Calculated properties

[PBEsol] trigonal B₃P₂Sb (#156), +1% biaxial strain in the (0001) plane: energy difference ΔE with respect to the unstrained lattice = 2.925 meV/atom, average in-plane stress (tensile positive) = 3.426 GPa
[PET-MAD-S 1.6 (machine-learned potential)] tetragonal SnSi₇ (#115), -1% biaxial strain in the (001) plane: energy difference ΔE with respect to the unstrained lattice = 1.849 meV/atom, average in-plane stress (tensile positive) = -1.378 GPa